DFT results

Task: estimate the transition-state theory on rev-vdW-DF2//r2SCAN+rVV10 result for bis(ethylcyclopentadienyl)ruthenium adsorbed on a full inhibitor layer of (dimethylamino)trimethylsilane (bound by SiMe3(NMe2) + H* → SiC3H9* + C2H7N; 2.8 per nm²), less one molecule per cell, on a-SiO2 (4.1 OH/nm²) (1.45 nm² cell) (remark: not checked against measurements; one patch of a glass that a learned potential made; the slab has a lower form; with estimated vibrations).
Answer: Arrhenius activation energy of molecular desorption at 250 °C 0.57 eV, log10 of the first-order rate constant for molecular desorption in s⁻¹ at 150 °C 11.4 and log10 of the first-order rate constant for molecular desorption in s⁻¹ at 250 °C 12.8

Task: estimate the transition-state theory on r2SCAN+rVV10 result for (tert-butylimido)tris(dimethylamido)tantalum adsorbed on clean (110) surface of tungsten (1.13 nm² cell).
Answer: Arrhenius activation energy of molecular desorption at 250 °C 4.59 eV, log10 of the pre-exponential for desorption of the adsorbed molecule without reaction, in s⁻¹, at 250 °C 24.0, log10 of the first-order rate constant for molecular desorption in s⁻¹ at 150 °C -30.7, log10 of the first-order rate constant for molecular desorption in s⁻¹ at 250 °C -20.2, log10 of the first-order rate constant for molecular desorption in s⁻¹ at 350 °C -13.1 and log10 of the first-order rate constant for molecular desorption in s⁻¹ at 450 °C -8.0

Q: What does transition-state theory on r2SCAN+rVV10 give for MoO2Cl2 adsorbed on a full inhibitor layer of butylamine (bound by BuNH2 → C4H10N* + ½ H2; 5.9 per nm²), less one molecule per cell, on bare Mo(110) (1.54 nm² cell) (remark: not checked against measurements; it binds more strongly between the inhibitors; the adsorbed precursor is ionized, so this holds only at about one per cell; with estimated vibrations)?
A: The Arrhenius activation energy of molecular desorption at 400 °C is 0.83 eV, the log10 of the pre-exponential for desorption of the adsorbed molecule without reaction, in s⁻¹, at 400 °C is 16.4, the log10 of the first-order rate constant for molecular desorption in s⁻¹ at 250 °C is 8.4, the log10 of the first-order rate constant for molecular desorption in s⁻¹ at 400 °C is 10.2 and the log10 of the first-order rate constant for molecular desorption in s⁻¹ at 550 °C is 11.3.

Task: estimate the transition-state theory on rev-vdW-DF2//r2SCAN+rVV10 result for HfCl4 adsorbed on a full inhibitor layer of pyridine (bound by pyridine → pyridine*; 2.5 per nm²), less one molecule per cell, on clean (0001) surface of ruthenium (1.57 nm² cell) (remark: not checked against measurements; with estimated vibrations).
Answer: Arrhenius activation energy of molecular desorption at 250 °C 2.61 eV, log10 of the first-order rate constant for molecular desorption in s⁻¹ at 150 °C -13.5, log10 of the first-order rate constant for molecular desorption in s⁻¹ at 250 °C -7.5 and log10 of the first-order rate constant for molecular desorption in s⁻¹ at 350 °C -3.5

Q: What does transition-state theory on rev-vdW-DF2//r2SCAN+rVV10 give for tetrakis(dimethylamido)hafnium adsorbed on a full inhibitor layer of 1,2,4-triazole (bound by triazole + NH2* → C2H2N3* + NH3; 3.4 per nm²), less one molecule per cell, on amorphous Si3N4 with 4.3 NH2 and 4.3 NH per 100 Å² of surface (1.16 nm² cell) (remark: not checked against measurements; one patch of a glass that a learned potential made; the slab has a lower form; with estimated vibrations)?
A: The Arrhenius activation energy of molecular desorption at 250 °C is 0.99 eV, the log10 of the first-order rate constant for molecular desorption in s⁻¹ at 150 °C is 10.6 and the log10 of the first-order rate constant for molecular desorption in s⁻¹ at 250 °C is 12.9.

Q: What does transition-state theory on rev-vdW-DF2//r2SCAN+rVV10 give for butyl(dimethylamino)dimethylsilane adsorbed on bare Cu(111) (1.48 nm² cell) (remark: this method missed its lab check on desorption)?
A: The Arrhenius activation energy of molecular desorption at 250 °C is 0.90 eV, the log10 of the first-order rate constant for molecular desorption in s⁻¹ at 150 °C is 8.6, the log10 of the first-order rate constant for molecular desorption in s⁻¹ at 250 °C is 10.7, the log10 of the first-order rate constant for molecular desorption in s⁻¹ at 350 °C is 12.0 and the log10 of the first-order rate constant for molecular desorption in s⁻¹ at 450 °C is 13.0.

Task: estimate the transition-state theory on HSE06-D3(BJ)//r2SCAN+rVV10 result for MoOF4 adsorbed on a-HfO2 (6.7 OH/nm²) (1.19 nm² cell) (remark: not checked against measurements; includes a rearrangement of the surface; one patch of a glass that a learned potential made; the adsorbed molecule has a nearly broken bond).
Answer: Arrhenius activation energy of molecular desorption at 250 °C 2.21 eV, log10 of the first-order rate constant for molecular desorption in s⁻¹ at 150 °C -8.5, log10 of the first-order rate constant for molecular desorption in s⁻¹ at 250 °C -3.4, log10 of the first-order rate constant for molecular desorption in s⁻¹ at 350 °C 0.0 and log10 of the first-order rate constant for molecular desorption in s⁻¹ at 450 °C 2.4

Task: estimate the transition-state theory on r2SCAN+rVV10 result for HfCl4 adsorbed on a full inhibitor layer of (dimethylamino)trimethylsilane (bound by SiMe3(NMe2) + H* → SiC3H9* + C2H7N; 2.7 per nm²), less one molecule per cell, on amorphous WO3 with 4.1 OH/nm² (model of the native oxide on W) (1.46 nm² cell) (remark: not checked against measurements; one patch of a glass that a learned potential made; with estimated vibrations).
Answer: Arrhenius activation energy of molecular desorption at 250 °C 1.09 eV, log10 of the pre-exponential for desorption of the adsorbed molecule without reaction, in s⁻¹, at 250 °C 17.7, log10 of the first-order rate constant for molecular desorption in s⁻¹ at 150 °C 4.6, log10 of the first-order rate constant for molecular desorption in s⁻¹ at 250 °C 7.1 and log10 of the first-order rate constant for molecular desorption in s⁻¹ at 350 °C 8.8

Task: estimate the transition-state theory on r2SCAN+rVV10 result for (2,4-dimethylpentadienyl)(ethylcyclopentadienyl)ruthenium adsorbed on AlN(0001), with NH2 on three in four of the top Al atoms and NH3 on the rest (1.00 nm² cell) (remark: not checked against measurements; crowded by its periodic images; the polar slab has an unscreened field).
Answer: Arrhenius activation energy of molecular desorption at 250 °C 0.69 eV, log10 of the pre-exponential for desorption of the adsorbed molecule without reaction, in s⁻¹, at 250 °C 17.7, log10 of the first-order rate constant for molecular desorption in s⁻¹ at 150 °C 9.5, log10 of the first-order rate constant for molecular desorption in s⁻¹ at 250 °C 11.1, log10 of the first-order rate constant for molecular desorption in s⁻¹ at 350 °C 12.1 and log10 of the first-order rate constant for molecular desorption in s⁻¹ at 450 °C 12.9

Q: What does transition-state theory on r2SCAN+rVV10 give for MoCl5 adsorbed on clean C54-TiSi2(001) surface (1.57 nm² cell) (remark: not checked against measurements; the slab has a lower form)?
A: The Arrhenius activation energy of molecular desorption at 250 °C is 7.37 eV, the log10 of the pre-exponential for desorption of the adsorbed molecule without reaction, in s⁻¹, at 250 °C is 19.1, the log10 of the first-order rate constant for molecular desorption in s⁻¹ at 150 °C is -68.7, the log10 of the first-order rate constant for molecular desorption in s⁻¹ at 250 °C is -51.9, the log10 of the first-order rate constant for molecular desorption in s⁻¹ at 350 °C is -40.6 and the log10 of the first-order rate constant for molecular desorption in s⁻¹ at 450 °C is -32.3.

Task: estimate the transition-state theory on optB88-vdW//r2SCAN+rVV10 result for (dimethylamino)trimethylsilane adsorbed on clean TiN(100) surface (1.16 nm² cell) (remark: not checked against measurements).
Answer: Arrhenius activation energy of molecular desorption at 250 °C 1.05 eV, log10 of the first-order rate constant for molecular desorption in s⁻¹ at 150 °C 6.8, log10 of the first-order rate constant for molecular desorption in s⁻¹ at 250 °C 9.2, log10 of the first-order rate constant for molecular desorption in s⁻¹ at 350 °C 10.8 and log10 of the first-order rate constant for molecular desorption in s⁻¹ at 450 °C 11.9

Task: estimate the transition-state theory on optB88-vdW//r2SCAN+rVV10 result for phenylphosphonic acid adsorbed on a-Al2O3 (7.2 OH/nm²) (1.11 nm² cell) (remark: not checked against measurements; includes a surface proton's move; one patch of a glass that a learned potential made; the slab has a lower form).
Answer: Arrhenius activation energy of molecular desorption at 250 °C 2.43 eV, log10 of the first-order rate constant for molecular desorption in s⁻¹ at 150 °C -8.4, log10 of the first-order rate constant for molecular desorption in s⁻¹ at 250 °C -2.9, log10 of the first-order rate constant for molecular desorption in s⁻¹ at 350 °C 0.9 and log10 of the first-order rate constant for molecular desorption in s⁻¹ at 450 °C 3.6

Task: estimate the transition-state theory on r2SCAN+rVV10 result for tricarbonyl(trimethylenemethane)ruthenium adsorbed on a full inhibitor layer of bis(dimethylamino)dimethylsilane (bound by SiMe2(NMe2)2 → SiC6H17N2* + ½ H2; 1.2 per nm²) on clean (111) surface of platinum (1.67 nm² cell) (remark: not checked against measurements; with estimated vibrations).
Answer: Arrhenius activation energy of molecular desorption at 250 °C 2.28 eV, log10 of the pre-exponential for desorption of the adsorbed molecule without reaction, in s⁻¹, at 250 °C 18.9, log10 of the first-order rate constant for molecular desorption in s⁻¹ at 150 °C -8.3, log10 of the first-order rate constant for molecular desorption in s⁻¹ at 250 °C -3.1 and log10 of the first-order rate constant for molecular desorption in s⁻¹ at 350 °C 0.4